According to transition-state theory on optB88-vdW//r²SCAN+rVV10, the reaction O-H* + InCp → O-In* + CpH (InCp = (cyclopentadienyl)indium) at a full inhibitor layer of (dimethylamino)trimethylsilane (bound by SiMe3(NMe2) + H* → SiC3H9* + C2H7N; 2.5 per nm²), less one molecule per cell, on amorphous HfO2 with 6.7 OH per nm² (1.19 nm² cell, gas at 10 Pa) (remark: not checked against measurements; one patch of a glass that a learned potential made; with estimated vibrations) has a Arrhenius activation energy of the reaction from the adsorbed state (250 °C) of 0.60 eV, a log10 of the rate constant of the reaction from the adsorbed state in s⁻¹ (250 °C) of 6.8, a log10 of the reverse rate constant in s⁻¹ (250 °C) of 7.5, a Arrhenius activation energy of desorption of the gaseous product (250 °C) of 0.45 eV, a log10 of the rate constant of desorption of the gaseous product in s⁻¹ (250 °C) of 11.6 and a log10 of the reaction probability per collision (250 °C) of -2.0.

At the transition-state theory on r²SCAN+rVV10 level, the reaction Mo(CO)6 → Mo(CO)5* + CO* at a full inhibitor layer of butanal (bound by butanal → C4H7O* + ½ H2; 5.6 per nm²) on bare TiN(100) (1.78 nm² cell, gas at 10 Pa) (remark: not checked against measurements; from a constrained structure, not a true saddle; with estimated vibrations) shows a log10 of the prefactor of the reaction from the adsorbed state in s⁻¹ (250 °C) of 10.6 and a log10 of the rate constant of the reaction from the adsorbed state in s⁻¹ (250 °C) of -8.5.

At the RPBE//r²SCAN+rVV10 level, the reaction Ru(PhEt)(Et-chd) → Ru(PhEt)* + Et-chd* (Ru(PhEt)(Et-chd) = (1-ethyl-1,4-cyclohexadiene)(ethylbenzene)ruthenium) on bare Cu(111) (1.48 nm² cell) (remark: r2SCAN+rVV10 missed its lab check on barriers; a higher saddle may lie on the way; its electronic state is in doubt; the path was followed in a higher electronic state; the saddle covers only part of the step; the saddle may be that of another motion) shows an activation barrier (from the adsorbed state) of 1.46 eV and a transition-state energy (relative to the separated reactants) of 2.14 eV.

At the rev-vdW-DF2//r²SCAN+rVV10 level, tetrakis(dimethylamido)hafnium adsorbed on a full inhibitor layer of acetone (bound by acetone → C3H5O* + ½ H2; 4.7 per nm²), less one molecule per cell, on bare W(110) (1.48 nm² cell) (remark: not checked against measurements) shows a molecular adsorption energy (negative if bound) of -0.79 eV.

At the r²SCAN+rVV10 level, the reaction Hf(NMe2)4 → C8H23HfN4* + H* (by C-H scission, on the surface's metal atoms; Hf(NMe2)4 = tetrakis(dimethylamido)hafnium) at a full inhibitor layer of aniline (bound by aniline → C6H6N* + ½ H2; 3.9 per nm²), less one molecule per cell, on O-precovered Mo(110) (θ = 0.5 ML, threefold hollows, 2×1 structure) (surface cell area 1.82 nm²) (remark: not checked against measurements) shows a transition-state energy (relative to the separated reactants) of -0.43 eV, an activation barrier (from the adsorbed state) of 0.50 eV, a shift of the transition-state energy by the inhibitor (inhibited less uninhibited surface, each at its best site) of 2.12 eV and a reaction energy (from the separated reactants to the adsorbed products) of -0.68 eV.

According to r²SCAN+rVV10, MoOCl4 adsorbed on (101) surface of α-cristobalite SiO₂ with an areal chlorine density of 4.9 nm⁻² (surface cell area 1.63 nm²) has a change in the cell's dipole moment on adsorption (positive if its positive end points outward) of -0.15 e Å, a zero-point correction to the adsorption energy of 0.02 eV and a harmonic entropy of adsorption (250 °C, 1 bar) of -169 J/(mol K).

According to optB88-vdW//r²SCAN+rVV10, the reaction Ru(C6H6)(chd) → Ru(C6H6)* + chd (Ru(C6H6)(chd) = (benzene)(1,3-cyclohexadiene)ruthenium) on hydroxylated m-ZrO₂(1̄11) slab carrying 4.5 bridging OH per nm² (surface cell area 1.33 nm²) (remark: not checked against measurements) has a reaction energy (from the separated reactants to the adsorbed products) of 0.36 eV, a reaction energy (from the separated reactants to the separated products) of 1.06 eV, a reaction energy (from the separated reactants to the separated products, with the surface annealed) of 0.90 eV and a desorption energy of the gaseous product of 0.71 eV.

At the optB88-vdW//r²SCAN+rVV10 level, bis(ethylbenzene)molybdenum adsorbed on uncovered cubic TaN(100) in a distorted form (surface cell area 1.54 nm²) (remark: not checked against measurements; a structure isn't fully relaxed; its electronic state is in doubt; the adsorbed molecule has a nearly broken bond; the ideal slab's distortion is peculiar to this cell) shows a molecular adsorption energy (negative if bound) of -1.47 eV.

At the transition-state theory on optB88-vdW//r²SCAN+rVV10 level, the reaction Hf(MeCp)2Me2 → C14H19Hf* + H* (by C-H scission; Hf(MeCp)2Me2 = dimethylbis(methylcyclopentadienyl)hafnium) at a full inhibitor layer of aniline (bound by aniline → C6H6N* + ½ H2; 1.9 per nm²) on clean (0001) surface of ruthenium (1.57 nm² slab cell, gas phase at 10 Pa) (remark: not checked against measurements; with estimated vibrations) shows a Arrhenius activation energy of the reaction from the adsorbed state (250 °C) of 0.26 eV, a log10 of the rate constant of the reaction from the adsorbed state in s⁻¹ (250 °C) of 8.7, a log10 of the reverse rate constant in s⁻¹ (250 °C) of 6.9 and a log10 of the reaction probability per collision (250 °C) of -0.3.

At the transition-state theory on r²SCAN+rVV10 level, the reaction N-H* + Hf(OtBu)4 → N-Hf(OtBu)3* + tBuOH (Hf(OtBu)4 = tetrakis(tert-butoxo)hafnium) on amorphous Si₂N₂O surface terminated with 1.7 NH₂, 3.4 OH and 3.4 NH groups per nm² (1.18 nm² slab cell, gas phase at 10 Pa) (remark: this method missed its lab check on sticking probabilities; a lower, reacted state exists; crowded by its periodic images; its edge-sharing tetrahedra may be unusually reactive; one patch of a glass that a learned potential made; the slab has a lower form; with estimated vibrations) shows a log10 of the net rate per site in s⁻¹, ignoring competing reactions (150 °C) of 1.6, a log10 of the net rate per site in s⁻¹, ignoring competing reactions (250 °C) of 0.2, a log10 of the net rate per site in s⁻¹, ignoring competing reactions (350 °C) of -0.8 and a log10 of the net rate per site in s⁻¹, ignoring competing reactions (450 °C) of -1.5.

According to optB88-vdW//r²SCAN+rVV10, the reaction C4H12NSi* + H2 → C4H13NSi + H* at a full inhibitor layer of bis(dimethylamino)dimethylsilane (bound by SiMe2(NMe2)2 + H* → SiC4H12N* + C2H7N; 1.9 per nm²) on amorphous-like RuO₂ layer on Ru(0001) with 3.8 surface OH per nm² (modelling Ru's native oxide) (surface cell area 1.57 nm²) (remark: r2SCAN+rVV10 missed its lab check on layers' densities and losses; its electronic state is in doubt; one patch of a glass that a learned potential made; the reference surface relaxed to a lower form) has an activation barrier (from the adsorbed state) of 2.13 eV, a transition-state energy (relative to the separated reactants) of 2.05 eV, a reaction energy (from the separated reactants to the adsorbed products) of 0.53 eV, a reaction energy (from the separated reactants to the separated products) of 2.59 eV, a reaction energy (from the separated reactants to the separated products, with the surface annealed) of 2.27 eV and a desorption energy of the gaseous product of 2.05 eV.

At the transition-state theory on r²SCAN+rVV10 level, MoOCl4 adsorbed on Si₀.₅Ge₀.₅(100) terminated with OH on the Si atom and H on the Ge atom of every dimer, on alternate sides of the row (1.22 nm² slab cell, gas phase at 10 Pa) (remark: not checked against measurements; an electron probably moves on adsorption; one random arrangement of the alloy) shows a log10 of the equilibrium fractional coverage by the intact molecule, ignoring reactions (250 °C) of 0.0.

According to transition-state theory on r²SCAN+rVV10, the reaction Ru(EtCp)* + H2 → RuH(EtCp)* + H* (with that H on an atom that held the fragment) on Cu2O(100) with 5.6 bridging OH per nm² (a model of copper's native oxide), carrying the product of O-H* + Ru(EtCp)(dmpd) → O-Ru(EtCp)* + Hdmpd (1.43 nm² slab cell, gas phase at 10 Pa) (remark: not checked against measurements; the precursor's own reaction is doubtful; the product can fall back, so it assumes a further step that takes 1 s) has a log10 of the net rate per site in s⁻¹, ignoring competing reactions (150 °C) of -9.8, a log10 of the net rate per site in s⁻¹, ignoring competing reactions (250 °C) of -9.9, a log10 of the net rate per site in s⁻¹, ignoring competing reactions (350 °C) of -9.9 and a log10 of the net rate per site in s⁻¹, ignoring competing reactions (450 °C) of -10.0.

At the r²SCAN+rVV10 level, the reaction O-H* + GaCl3 → O-GaCl2* + HCl at a full inhibitor layer of aniline (bound by aniline + OH* → C6H6N* + H2O; 4.5 per nm²), less one molecule per cell, on amorphous Al₂O₃ surface bearing 7.2 OH groups per nm² (surface cell area 1.11 nm²) (remark: one patch of a glass that a learned potential made; the slab has a lower form) shows a Bader charge of the reacting H atom at the transition state of 0.47 e, a Bader charge of the reacting Ga atom at the transition state of 1.79 e and a Bader charge of the reacting Cl atom at the transition state of -0.56 e.

According to transition-state theory on r²SCAN+rVV10, the reaction O-H* + Mo(C6H6)2 → O-Mo(C6H6)(C6H6·H)* on amorphous MoO3 with 4.1 OH per nm² (a model of molybdenum's native oxide) (1.46 nm² cell, gas at 10 Pa) (remark: this method missed its lab check on sticking probabilities; a higher saddle may lie on the way; a lower path may exist; a structure isn't fully relaxed; an unconfirmed saddle; an upper limit; one patch of a glass that a learned potential made; the product can fall back, so it assumes a further step that takes 1 s; with estimated vibrations) has a log10 of the net rate per site in s⁻¹, ignoring competing reactions (150 °C) of -2.8, a log10 of the net rate per site in s⁻¹, ignoring competing reactions (250 °C) of -2.0, a log10 of the net rate per site in s⁻¹, ignoring competing reactions (350 °C) of -1.5 and a log10 of the net rate per site in s⁻¹, ignoring competing reactions (450 °C) of -1.1.

According to r²SCAN+rVV10, the reaction O-H* + Mo(MeCp)(CO)2(NO) → O-Mo(CO)2(NO)* + MeCpH (Mo(MeCp)(CO)2(NO) = dicarbonyl(methylcyclopentadienyl)(nitrosyl)molybdenum) on amorphous WO₃ with an OH density of 4.1 nm⁻², as a model of native W oxide (surface cell area 1.46 nm²) (remark: one patch of a glass that a learned potential made) has a Bader charge of the reacting O atom at the transition state of -1.00 e, a Bader charge of the reacting H atom at the transition state of 0.38 e and a Bader charge of the reacting Mo atom at the transition state of 1.52 e.